According to PET-OMat-S (machine-learned potential), tantalum niobium carbide (TaNbC₂) in R-3m (at p = 5 GPa) has an enthalpy relative to the P-6m2 phase of -234.4 meV per atom.